According to PET-MAD-S 1.6 (machine-learned potential), ordered Ta₀.₅Nb₀.₅As₀.₂₅P₀.₇₅ (Cm, No. 8) ((010)-plane biaxial strain: -2.4%) has an atomic volume of 16 Å³ per atom.